In5GaAl2P6Sb2 (space group Pm) by DFT-PBEsol => energy of mixing from In3AlP3Sb and Ga3AlP3Sb in the R3m structure 15.43 meV/atom